clean (111) facet of Cu, tricarbonyl(trimethylenemethane)ruthenium adsorbed on a full inhibitor layer of ethanethiol (bound by EtSH → C2H5S* + ½ H2; 6.1 per nm²), less one molecule per cell,, 1.48 nm² surface unit cell
functional: r²SCAN+rVV10
shortest distance from the molecule's H to an inhibitor's H: 2.23 Å
height of the precursor's Ru above the undisturbed layer's top heavy atom: 2.2 Å
net Bader charge of the adsorbed molecule: -0.02 e

clean (0001) facet of Ru, tricarbonyl(trimethylenemethane)ruthenium adsorbed on a full inhibitor layer of pivalic acid (bound by tBuCOOH → C5H9O2* + ½ H2; 3.8 per nm²), less one molecule per cell,, 1.57 nm² surface unit cell
functional: r²SCAN+rVV10
remark: it binds more strongly between the inhibitors
shortest distance from the molecule's H to an inhibitor's H: 2.20 Å
height of the precursor's Ru above the undisturbed layer's top heavy atom: 2.1 Å
net Bader charge of the adsorbed molecule: -0.01 e

OH-terminated amorphous SiO$_2$ (4.1 OH nm⁻²), bis(diethylamino)silane adsorbed on a full inhibitor layer of (dimethylamino)trimethylsilane (bound by SiMe3(NMe2) + H* → SiC3H9* + C2H7N; 2.8 per nm²), less one molecule per cell,, 1.45 nm² surface unit cell
functional: r²SCAN+rVV10
remark: one patch of a glass that a learned potential made; the slab has a lower form
shortest distance from the molecule's H to an inhibitor's H: 2.19 Å
height of the precursor's Si above the undisturbed layer's top heavy atom: 1.9 Å
net Bader charge of the adsorbed molecule: 0.00 e

clean (110) facet of W, methoxo(methyl)bis(methylcyclopentadienyl)hafnium adsorbed on a full inhibitor layer of acetic acid (bound by AcOH → C2H3O2* + ½ H2; 7.4 per nm²), less one molecule per cell,, 1.48 nm² surface unit cell
functional: r²SCAN+rVV10
shortest distance from the molecule's H to an inhibitor's H: 2.21 Å
height of the precursor's Hf above the undisturbed layer's top heavy atom: 4.2 Å
net Bader charge of the adsorbed molecule: 0.00 e

OH-terminated amorphous HfO$_2$ (6.7 OH nm⁻²), tetrakis(dimethylamido)hafnium adsorbed on a full inhibitor layer of aniline (bound by aniline + OH* → C6H6N* + H2O; 4.2 per nm²), less one molecule per cell,, 1.19 nm² surface unit cell
functional: r²SCAN+rVV10
remark: one patch of a glass that a learned potential made
shortest distance from the molecule's H to an inhibitor's H: 2.12 Å
height of the precursor's Hf above the undisturbed layer's top heavy atom: 0.7 Å
net Bader charge of the adsorbed molecule: 0.00 e

bare TiN(100), bis(cyclopentadienyl)ruthenium adsorbed on a full inhibitor layer of acetylacetone (enol) (bound by Hacac → C5H7O2* + ½ H2; 3.4 per nm²), 1.78 nm² cell
functional: r²SCAN+rVV10
shortest distance from the molecule's H to an inhibitor's H: 2.20 Å
height of the precursor's Ru above the undisturbed layer's top heavy atom: 3.4 Å
net Bader charge of the adsorbed molecule: 0.00 e

monoclinic ZrO$_2$($\bar{1}$11), hydroxylated (4.5 bridging OH per nm²), tricarbonyl(trimethylenemethane)ruthenium adsorbed on a full inhibitor layer of acetylacetone (enol) (bound by Hacac + OH* → C5H7O2* + H2O; 3.0 per nm²), less one molecule per cell,, 1.33 nm² surface unit cell
functional: r²SCAN+rVV10
remark: the reference layer relaxed to a lower form
shortest distance from the molecule's H to an inhibitor's H: 2.16 Å
height of the precursor's Ru above the undisturbed layer's top heavy atom: 1.5 Å
net Bader charge of the adsorbed molecule: -0.03 e

clean (0001) facet of Co, tricarbonyl(trimethylenemethane)ruthenium adsorbed on a full inhibitor layer of ethanol (bound by EtOH → C2H5O* + ½ H2; 5.4 per nm²), less one molecule per cell,, 1.47 nm² surface unit cell
functional: r²SCAN+rVV10
remark: the reference layer relaxed to a lower form
shortest distance from the molecule's H to an inhibitor's H: 2.24 Å
height of the precursor's Ru above the undisturbed layer's top heavy atom: 2.7 Å
net Bader charge of the adsorbed molecule: -0.02 e

clean (110) facet of Mo, (diisopropylamino)silane adsorbed on a full inhibitor layer of (dimethylamino)trimethylsilane (bound by SiMe3(NMe2) → SiC5H14N* + ½ H2; 2.0 per nm²), 1.54 nm² surface unit cell
functional: r²SCAN+rVV10
remark: its electronic state is in doubt
shortest distance from the molecule's H to an inhibitor's H: 2.15 Å
height of the precursor's Si above the undisturbed layer's top heavy atom: 3.3 Å
net Bader charge of the adsorbed molecule: -0.01 e

NH$_2$/NH-terminated amorphous Si$_3$N$_4$ (4.3 NH$_2$/nm², 4.3 NH/nm²), tricarbonyl(trimethylenemethane)ruthenium adsorbed on a full inhibitor layer of benzotriazole (bound by benzotriazole + NH2* → C6H4N3* + NH3; 3.4 per nm²), 1.16 nm² surface unit cell
functional: r²SCAN+rVV10
remark: one patch of a glass that a learned potential made; the slab has a lower form
shortest distance from the molecule's H to an inhibitor's H: 2.17 Å
height of the precursor's Ru above the undisturbed layer's top heavy atom: 1.3 Å
net Bader charge of the adsorbed molecule: -0.03 e